Computed values

We ran r2SCAN+rVV10 on a 2D sheet of hafnium tin platinum selenide (HfSn₂PtSe₈) (space group Cm) (1 layer) and found that its calculated E_gap is 1.09 eV.

When Te substituting for O in wurtzite ZnO (space group P63mc) (1 in 24) is calculated with SCAN+rVV10 (remark: doubtful: it includes the strain energy of another functional's geometry), the ΔE_sub is 4.78 eV.